## clean Cu(111) surface, HfCl4 adsorbed on a full inhibitor layer of methanethiol (bound by MeSH → CH3S* + ½ H2; 6.1 per nm²), 1.48 nm² surface unit cell
rev-vdW-DF2//r2SCAN+rVV10 results
remark: not checked against measurements; the inhibitors move aside, over an unknown barrier
molecular adsorption energy (negative if bound): -0.72 eV

## bare TiN(100), bis(cyclopentadienyl)ruthenium adsorbed on a full inhibitor layer of aniline (bound by aniline → C6H6N* + ½ H2; 4.5 per nm²), less one molecule per cell,, 1.78 nm² cell
r2SCAN+rVV10 results
remark: not checked against measurements
molecular adsorption energy (negative if bound): -1.36 eV

## a-SiO2 (4.1 OH/nm²), MoF6 adsorbed on a full inhibitor layer of ethanol (bound by EtOH + OH* → C2H5O* + H2O; 3.4 per nm²), less one molecule per cell,, 1.45 nm² surface unit cell
optB88-vdW//r2SCAN+rVV10 results
remark: not checked against measurements; one patch of a glass that a learned potential made; the slab has a lower form
molecular adsorption energy (negative if bound): -0.44 eV

## clean W(110) surface, (1,3-cyclohexadiene)(p-cymene)ruthenium adsorbed, 1.13 nm² surface unit cell
optB88-vdW//r2SCAN+rVV10 results
remark: not checked against measurements; crowded by its periodic images; the adsorbed molecule has a nearly broken bond
molecular adsorption energy (negative if bound): -3.77 eV